Simulation summary

Compound, System, Functional, Remark, 300 K lattice thermal conductivity at a defect density of 1E21 cm-3 [W/(m K)]
4H-SiC, "Al interstitial, 4H polytype, +1 charge state, free-carrier scattering neglected, directionally averaged", HSE06 (partly with r²SCAN force constants) + T-matrix and Boltzmann transport, "the same calculation in r2SCAN missed its lab check on dopants that give free carriers; the defect's scattering is probably a little low; rough, as it's largely extrapolated to long waves; from a small supercell, whose images affect the defect strongly", 91.1